When Lu on Hf's site next to Zr on Hf's site in monoclinic HfO2 (P21/c) (charge +1, spin 1, about C1 symmetry, nucleus: O with 2 Hf at 2.11 to 2.27 Å and 1 Lu at 2.25 Å, with the most spin) is calculated with HSE, the isotropic ¹⁷O hyperfine coupling a is -23.3 MHz, the axial ¹⁷O hyperfine coupling b (A∥ = a + 2b) is -59.1 MHz, the quadrupole coupling eQVzz/h of ¹⁷O is -14.0 MHz, the field-gradient asymmetry η is 0.04, the net spin on the atom (in its Voronoi cell) is 0.805 electrons and the net s spin on the atom (in its PAW sphere) is 0.012 electrons.
We ran PBEsol on HSE06 geometries on a N–Na defect pair (N_O–Na_Mg) in magnesium oxide (charge -1, spin 1/2, about C4v symmetry, nucleus: Mg with 5 O at 2.05 to 2.11 Å and 1 N at 2.10 Å, 2.1 Å from the atom with the most spin) and found that its quadrupole coupling eQVzz/h of ²⁵Mg is -0.13 MHz and its net spin on the atom (in its Voronoi cell) is 0.046 electrons.
When a bilayer of GaSe-type Ga2SSe (Se-Ga-Ga-S from the bottom) on ZrS2 in AbC AccA stacking (sites lettered from the bottom, anions in capitals, strained to a common lattice) is calculated with r2SCAN+rVV10 (remark: not checked against measurements), the interlayer spacing between the facing atomic planes is 3.144 Å, the electrostatic potential step (vacuum above minus below) is -141.8 mV, the interlayer shear mode of rigid layers is 17.0 cm-1, the interlayer breathing mode of rigid layers is 34.1 cm-1 and the electron transfer from the lower layer to the upper is -2.26 ×10¹² cm⁻².
We ran PBE0-D3(BJ)/SMD//B3LYP-D4 on the aqueous cleavage of the Si-N bond of Si(NH2)2F-NHSiH3 (a cluster model of silicon nitride) by OH⁻ (6 further explicit waters, etchant at 1 mol/L, an alternative to the lowest path found, associative path) (remark: this method missed its lab check; ωB97M-V's Si-N barriers are far below those from measured etch rates) and found that its Gibbs energy barrier at 25 °C (largest rise from the reactants or any minimum reached first) is 48.6 kJ/mol.
We ran DD-RSH-CAM on interstitial Au (Auᵢ) in In₄AsP₃ (P-43m, #215) (an ordered alloy) (remark: a lower state may be missing; this method missed its lab check) and found that its highest stable charge is 1 e and its lowest stable charge is 0.00 e.
We ran r²SCAN on interstitial Al at the Σ5 (310)[001] symmetric tilt grain boundary in rock-salt TiN (most stable interstitial site, one solute atom per 0.57 nm²) (remark: not checked against measurements) and found that its segregation energy from an interstitial site in bulk TiN (negative if bound) is -6.62 eV.
When a Zn atom (bonded to 3 O; to 4 O without the defect; 2.52 Å from the defect) at an O vacancy holding one H (charge +1; as H on metal; the missing O was bonded to 1 Ga and 3 Zn; nearest metals Ga at 1.9 Å, Zn at 2.0 Å, Zn at 2.5 Å, Zn at 2.6 Å and Zn at 3.5 Å) in amorphous Ga-Zn oxide (Ga:Zn = 1:2) is calculated with LAK on r2SCAN geometries (remark: such values missed their lab check; a learned potential made the glass), the quadrupole coupling C_Q of ⁶⁷Zn is 42.8 MHz.
When a Hf–H defect pair (Hf_Al–Hᵢ) in alpha-aluminum oxide (charge -1, spin 1/2, about C1 symmetry, nucleus: Al with 6 O at 1.83 to 1.98 Å, 3.66 Å from the atom with the most spin) is calculated with PBEsol on HSE06 geometries, the quadrupole coupling eQVzz/h of ²⁷Al is -2.86 MHz and the net spin on the atom (in its Voronoi cell) is 0.007 electrons.
When a C atom (bonded to N and 3 C) of intact adsorbed Ta(NtBu)(NEt2)3 on bare Ir(111) (coverage 0.63 per nm²) is calculated with PBEsol ΔSCF on r2SCAN+rVV10 geometries (remark: not checked against measurements), the core-level C 1s binding-energy shift (relative to C bonded to N and 3 C in gaseous Ta(NtBu)(NEt2)3, after adding the adsorbate-free surface's work function) is 0.58 eV.
When a F–Zr defect pair (F_O–Zr_Si) in low quartz (silica) (in its lowest form at each charge) is calculated with HSE (remark: not checked against measurements), the lowest principal value of the elastic dipole (positive if it expands the crystal) (charge +1, Fermi level at the valence band top) is -3.6 eV, the middle principal value of the elastic dipole (positive if it expands the crystal) (charge +1, Fermi level at the valence band top) is 1.8 eV and the highest principal value of the elastic dipole (positive if it expands the crystal) (charge +1, Fermi level at the valence band top) is 7.0 eV.
When MoCl₅ on an initially clean (10-10) surface of GaN (coverage 1.01 per nm², reacted: split into MoCl3 (on Ga and N) and 2 × Cl (on Ga), 2 Mo-Cl bonds opened) is calculated with ωB97M-V//r2SCAN+rVV10 (remark: not checked against measurements; other products may be lower), the reactive adsorption energy from the gas (negative if exothermic) is -5.55 eV.
When a Se–F defect pair (Se_Si–Fᵢ) in silicon (in its lowest form at each charge) is calculated with DD-r2SCAN, the transition level above valence band (+1/0) is 0.99 eV, the pressure coefficient of the transition level's height above the valence band (+1/0) is -12 meV/GPa and the pressure coefficient of the transition level's depth below the conduction band (+1/0) is -5 meV/GPa.